DFT results

formula & space group & system & functional & result \\
\hline
HoTaC₂ & R-3m & - & r2SCAN & mean imaginary relative permittivity ε″ due to interband transitions in the 800–2500 nm range 27.0; average C_abs/V of a small sphere in water (λ = 700–1350 nm) 6.26 μm² per μm³; average C_abs/V of a small sphere in water (λ = 400–700 nm) 17.6 μm² per μm³ \\
FeB-type HfSi & - & - & the Boltzmann equation for a metal (on r²SCAN's electron-phonon coupling, with PBEsol's spin-orbit correction) & r2SCAN electron mean free path at 300 K, including any spin-orbit correction 18.2 nm; phonon contribution to the electrical resistivity at 300 K at the r2SCAN level, with any spin-orbit coupling (SOC) correction included 24.23 μΩ-cm; ρ(300 K) for 8 nm × 8 nm wire (r2SCAN, SOC-corrected where applicable) 63.6 μΩ-cm; Drude relaxation time at 300 K 35.0 fs; r2SCAN electrical resistivity anisotropy ratio (max/min, including any SOC correction) 1.28; phonon-limited resistivity at 300 K along the most conductive direction (r2SCAN, with any spin-orbit correction) 21.61 μΩ-cm \\
LaAuO₃ & Pbcm & (100) surface & r2SCAN & surface formation energy 0.82 J m⁻² \\
BaLuAgSe3 & Cmcm & - & r²SCAN+rVV10 & mass density 6.99 g/cm³; energy relative to competing phases -7 meV per atom; cohesive energy 4.77 eV per atom \\